Calculated properties

* ditungsten boride [I4/mcm], uniaxial [001] strain of -0.75%: GGA-PBEsol mean density of states in a window of roughly ±0.2 eV centred on E_F 0.583 states/eV per atom, strain energy per atom 0.875 meV atom⁻¹, σ (uniaxial, tension positive) -3.094 GPa
* Ge3Si6C [R3m], (0001) plane strained biaxially by +1%: r²SCAN mean density of states in a window of roughly ±0.2 eV centred on E_F 0.043 states/eV per atom, strain energy per atom 2.476 meV atom⁻¹, average in-plane normal stress (+ tensile, − compressive) 2.110 GPa
* NaCl-type tin arsenide: DFT-LDA mean density of states in a window of roughly ±0.2 eV centred on E_F 0.306 states/eV per atom, average v_F 15.31 10⁵ m/s
* RhMoSr2O6 [R-3]: r²SCAN mean density of states in a window of roughly ±0.2 eV centred on E_F 0.364 states/eV per atom
* W2Zr2N3 [C2/m]: r²SCAN mean density of states in a window of roughly ±0.2 eV centred on E_F 0.242 states/eV per atom
* titanium(III) oxychloride, ultrathin sheet: r²SCAN mean density of states in a window of roughly ±0.2 eV centred on E_F 0.540 states/eV per atom
* PdAgBr6 [C2/m]: TASK mean density of states in a window of roughly ±0.2 eV centred on E_F 0.346 states/eV per atom
* Fe2CoMn [P4/mmm]: rSCAN mean density of states in a window of roughly ±0.2 eV centred on E_F 0.492 states/eV per atom, average v_F 2.693 10⁵ m/s, DOS spin polarization near E_F 63.24 %, largest local magnetic moment (spin contribution) 2.757 Bohr magnetons
* AgRbBr3 [I4/m], uniaxial [100] strain of +3%: r²SCAN mean density of states in a window of roughly ±0.2 eV centred on E_F 0.206 states/eV per atom
* BiPbAu [P3m1]: rSCAN mean density of states in a window of roughly ±0.2 eV centred on E_F 0.415 states/eV per atom, average v_F 9.014 10⁵ m/s
* CuBa2O2F2 [I4/mmm]: MS2 mean density of states in a window of roughly ±0.2 eV centred on E_F 0.105 states/eV per atom
* Ti5N4 [I4/m]: TM mean density of states in a window of roughly ±0.2 eV centred on E_F 0.541 states/eV per atom
* gamma′-Co3Ta: GGA-PBEsol mean density of states in a window of roughly ±0.2 eV centred on E_F 0.991 states/eV per atom, average v_F 2.523 10⁵ m/s
* CsZnH3 [Pm-3m]: GGA-PBEsol mean density of states in a window of roughly ±0.2 eV centred on E_F 0.086 states/eV per atom
* Nb2Ta2Ti2C3 [C2/m]: GGA-PBEsol mean density of states in a window of roughly ±0.2 eV centred on E_F 0.467 states/eV per atom
* Nb6MoRu [I4/mmm], +2.4% shear strain between [110] and [001]: DFT-LDA mean density of states in a window of roughly ±0.2 eV centred on E_F 0.654 states/eV per atom